Simulation summary

| Compound | Case | Method | Remark | Removal energy (at the easiest site found, with any ligands taken from the surface) [eV] |
|---|---|---|---|---|
| GaN(0001) with every outermost Ga singly capped (OH:H2O = 3:1), following OH → Cl ligand exchange at 2.9 nm⁻² | removal of one surface atom as GaCl3(g), A = 1.05 nm² per surface cell | r2SCAN+rVV10 | not checked against measurements; an upper bound; the polar slab has an unscreened field; the starting surface has a lower form | 7.24 |